First-principles data

| Crystal | Space group | System | Functional | Result |
|---|---|---|---|---|
| ordered AlSb0.75As0.25 | R-3m, No. 166 | at 6 GPa | GGA-PBEsol | computed E_gap 0.00 eV |
| Cu2 Mg2 Sr1 | I4/mmm, No. 139 | - | HSE | minimum optical phonon frequency ω_min at the Γ point (imaginary modes negative) 100.5 cm-1 |